First-principles data

r²SCAN+rVV10 predicts that C8H8AgF3N4O3S (P-1) has a 11 component of the elastic stiffness tensor in Voigt notation of 24.9 GPa, a 12 component of the elastic stiffness tensor in Voigt notation of 12.3 GPa, a 13 component of the elastic stiffness tensor in Voigt notation of 12.0 GPa, a 22 component of the elastic stiffness tensor in Voigt notation of 20.7 GPa, a 23 component of the elastic stiffness tensor in Voigt notation of 14.3 GPa and a 33 component of the elastic stiffness tensor in Voigt notation of 47.9 GPa.
r2SCAN predicts that Ag4Cu6F19 (I23) has a 11 component of the elastic stiffness tensor in Voigt notation of 94.7 GPa, a 12 component of the elastic stiffness tensor in Voigt notation of 35.9 GPa and a 44 component of the elastic stiffness tensor in Voigt notation of 9.0 GPa.
r²SCAN+rVV10 predicts that C36H30N4 (P-1) has a 24 component of the elastic stiffness tensor in Voigt notation of -0.5 GPa, a 25 component of the elastic stiffness tensor in Voigt notation of -0.1 GPa, a 26 component of the elastic stiffness tensor in Voigt notation of 4.7 GPa, a 34 component of the elastic stiffness tensor in Voigt notation of 4.4 GPa, a 35 component of the elastic stiffness tensor in Voigt notation of 3.1 GPa and a 36 component of the elastic stiffness tensor in Voigt notation of 1.7 GPa.
r2SCAN predicts that Ni4YGe (Cmmm) has a 11 component of the elastic stiffness tensor in Voigt notation of 242 GPa, a 12 component of the elastic stiffness tensor in Voigt notation of 105 GPa, a 13 component of the elastic stiffness tensor in Voigt notation of 107 GPa, a 22 component of the elastic stiffness tensor in Voigt notation of 271 GPa, a 23 component of the elastic stiffness tensor in Voigt notation of 111 GPa and a 33 component of the elastic stiffness tensor in Voigt notation of 302 GPa.